Au1 Ba2 Ir1 in #160 / GGA-PBEsol / avg. Fermi velocity vF 2.364 10⁵ m/s
Ir2PtNi in I-4m2 / MS-PBEl / avg. Fermi velocity vF 3.434 10⁵ m/s
Al1 Pt1 Rh1 Ru1 in #216 / HSE / avg. Fermi velocity vF 2.667 10⁵ m/s
ordered Hf0.5Zr0.5N in #187, started as P3m1 / vdW-DF2 (remark: doubtful) / avg. Fermi velocity vF 4.579 10⁵ m/s